Calculated properties

compound & space group & system & method & remark & result \\
\hline
(101) surface of α-cristobalite SiO$_2$ with a single-silanol density of 4.9 nm⁻² & - & N atom (in C12H31AlN3; bonded to 2 C and Al; accepting an H bond from O) of reacted Al(NEt2)3 (turned into C12H31AlN3 (with H from the slab, on O)), areal coverage of 0.61 per square nanometer & HSE06 ΔSCF on r²SCAN+rVV10 geometries & not checked against measurements; other products may be lower & core-level N 1s binding-energy shift (relative to N bonded to 2 C and Al in gaseous Al(NEt2)3) 0.49 eV \\
bare Ru(0001) & - & N atom (bonded to 3 Ru of the surface) of adsorbed atomic N, coverage 0.99 per nm² & PBEsol ΔSCF on r²SCAN+rVV10 geometries & not checked against measurements & core-level N 1s binding-energy shift (relative to N bonded to 3 H in gaseous NH3, after adding the adsorbate-free surface's work function) -3.05 eV \\
hydroxyl-covered monoclinic HfO$_2$(-111) with OH densities of 2.3 nm⁻² (terminal) and 2.3 nm⁻² (bridging) & - & N atom (in C8H25N4Sn; bonded to 2 C and Sn) of reacted Sn(NMe2)4 (turned into C8H25N4Sn (with H from the slab, on Hf and O)), areal coverage of 0.76 per square nanometer & r²SCAN ΔSCF on r²SCAN+rVV10 geometries & not checked against measurements; other products may be lower & core-level N 1s binding-energy shift (relative to N bonded to 2 C and Sn in gaseous Sn(NMe2)4) -0.25 eV; initial-state part of the N 1s shift (relative to N bonded to 2 C and Sn in gaseous Sn(NMe2)4) 0.60 eV; final-state (screening) part of the N 1s shift (relative to N bonded to 2 C and Sn in gaseous Sn(NMe2)4) -0.85 eV \\
β-Si$_3$N$_4$(0001) (6.0 NH$_2$/nm², 6.0 NH/nm²) & - & N atom (in C2H7NSi; bonded to 2 C and Si) of the adsorbed product of the step N-H* + N-SiH(NMe2)2* → (N)2SiH(NMe2)* + HNMe2 (earlier: SiH(NMe2)3 binds at N-H and loses NMe2 as HNMe2), areal coverage of 0.67 per square nanometer & PBEsol ΔSCF on r²SCAN+rVV10 geometries & not checked against measurements; the product may have lower forms & core-level N 1s binding-energy shift (relative to N bonded to 2 C and Si in gaseous SiH(NMe2)3) -1.38 eV \\
wurtzite GaN & P63mc & Ge on Ga's site next to interstitial F, charge 0, atom: N with 1 Ge at 1.92 Å and 3 Ga at 1.98 Å, 1.9 Å from the defect & PBEsol ΔSCF on r²SCAN geometries & such values missed their lab check & core-level N 1s binding-energy shift (relative to the perfect crystal) 0.38 eV \\